DFT results

Formula; Symmetry; System; experiment; Method; Remark; Magnetization M [μB/atom]
CrMoN2; No. 156; -; -; PBE; -; 0.42
CoNiZnSn; No. 99; -2.4% biaxial strain in the (001) plane; -; PBEsol; -; 0.16
AgCrVO5; Pmn21; -; -; r2SCAN; -; 0.25
B20 MnSi; No. 198; -; "saturation moment per atom = 0.2 μB (B20, spontaneous moment per Mn; helimagnetic in zero field)"; PBE; -; 0.49
Sr2BiFeO6; No. 225; -; -; HSE06; not the ground state; 0.50
VNbSe4; No. 65; +2% biaxial strain in the (001) plane; -; PBEsol; -; 0.10
ThFe2; No. 227; on the lattice of ThOs2; -; AM05; -; 1.13
MoReS3Se; P3m1; -; -; PBE+D3(BJ); -; 0.08